## hexagonal NiSb(10-11) contact to hexagonal WS2(0001)
r2SCAN+rVV10 with HSE06 band edges results
remark: this method failed a lab check: a barrier's change between two metals on one substrate
n-SBH: 0.71 eV
p-SBH: 0.79 eV

## cubic LaPd3(110) contact to tetragonal La2O2Te(103)
r2SCAN+rVV10 with HSE06 band edges results
remark: this method failed a lab check: a barrier's change between two metals on one substrate
n-SBH: 1.34 eV
p-SBH: 1.28 eV

## tetragonal V3B2(100) contact to tetragonal BaS3(100)
r2SCAN+rVV10 with HSE06 band edges results
remark: this method failed a lab check: a barrier's change between two metals on one substrate
n-SBH: 0.67 eV
p-SBH: 1.78 eV

## bcc Mo(110) contact to orthorhombic PdS2(001)
r2SCAN+rVV10 with HSE06 band edges results
remark: this method failed a lab check: a barrier's change between two metals on one substrate
n-SBH: 0.44 eV
p-SBH: 0.47 eV

## monoclinic Ta2Te3(20-1) contact to cubic HfO2(110)
r2SCAN+rVV10 with HSE06 band edges results
remark: this method failed a lab check: a barrier's change between two metals on one substrate
n-SBH: 3.73 eV
p-SBH: 1.70 eV

## hexagonal NbN(10-10) contact to wurtzite-derived Mg2PN3(100)
r2SCAN+rVV10 with HSE06 band edges results
remark: this method failed a lab check: a barrier's change between two metals on one substrate
n-SBH: 4.38 eV
p-SBH: 0.77 eV

## CaAg on AlGaN2(000-1)
r2SCAN with HSE06 band edges results
remark: this method failed its lab check
n-SBH: 1.92 eV
p-SBH: 2.26 eV

## Tl(0001) bonded to polar orthorhombic hafnia-type HfO2(110)
r2SCAN+rVV10 with HSE06 band edges results
n-SBH: 2.49 eV

## TaSi2/Si(110) interface, with segregated Zr
r2SCAN with HSE06 band edges results
remark: this method failed its lab check
n-SBH: 0.49 eV
p-SBH: 0.63 eV

## Im-3m K(100) on Aem2 Bi2TeO5(100)
r2SCAN+rVV10 with HSE06 band edges results
remark: this method failed a lab check: a barrier's change between two metals on one substrate
n-SBH: -0.21 eV
p-SBH: 3.29 eV

## substitutional Ga on the Si site at the TiSi(101)/Si(001) interface, 1.69×10¹⁴ per cm²
r2SCAN results
remark: a nearly equal site gives another shift; an idealized interface; this method failed its lab check
n-type Schottky barrier height: 0.41 eV
hole barrier height: 0.37 eV

## monolayer MoSe2 on Ti(0001)
r2SCAN+rVV10 with HSE06 band edges results
remark: this method failed a lab check: a barrier's change between two contacts, against spectra
n-SBH: 0.753 eV
p-SBH: 1.052 eV

## tetragonal TaO2(110) contact to TiO2(100) [P42/mnm]
r2SCAN+rVV10 with HSE06 band edges results
remark: this method failed a lab check: a barrier's change between two metals on one substrate
n-SBH: 0.47 eV
p-SBH: 2.90 eV

## Fe2B/4H-SiC(000-1) interface
r2SCAN with HSE06 band edges results
remark: this method failed its lab check
n-SBH: 1.23 eV
p-SBH: 1.91 eV

## Li(110) on PbO(001) (litharge structure)
r2SCAN+rVV10 with HSE06 band edges results
n-SBH: 0.16 eV

## Rh(001) bonded to YF3(010)
r2SCAN+rVV10 with HSE06 band edges results
n-SBH: 4.10 eV

## Pt3Sn(111) bonded to WO3(010)
r2SCAN+rVV10 with HSE06 band edges results
n-SBH: 0.18 eV

## Pm-3m BaNbO3(110) on Pnma SrY2O4(001)
r2SCAN+rVV10 with HSE06 band edges results
remark: this method failed a lab check: a barrier's change between two metals on one substrate
n-SBH: 1.43 eV
p-SBH: 3.87 eV

## Sb(0001) bonded to Si-terminated La2SiO5(010)
r2SCAN+rVV10 with HSE06 band edges results
n-SBH: 2.93 eV

## CoAl(110) bonded to TiO2-terminated SrTiO3(001)
r2SCAN+rVV10 with HSE06 band edges results
n-SBH: 0.16 eV

## HfGe2/GaSb(110) interface
r2SCAN with HSE06 band edges results
remark: this method failed a lab check: a barrier's change between two contacts on one III–V crystal; this method failed a lab check: a barrier's change between two nitrides or other such compounds on Si or Ge
n-SBH: 0.36 eV
p-SBH: 0.17 eV

## antimonene monolayer on an Al(100) electrode
r2SCAN+rVV10 with HSE06 band edges results
remark: this method failed a lab check: a barrier's change between two contacts, against spectra
n-SBH: 0.804 eV
p-SBH: 0.665 eV

## Sr/BAs(110) interface
r2SCAN with HSE06 band edges results
remark: this method failed a lab check: a barrier's change between two contacts on one III–V crystal; this method failed a lab check: a barrier's change between two nitrides or other such compounds on Si or Ge
n-SBH: 1.40 eV
p-SBH: 0.36 eV

## NiSi on Si(110), with segregated Ag
r2SCAN with HSE06 band edges results
remark: this method failed its lab check
n-SBH: 0.52 eV
p-SBH: 0.60 eV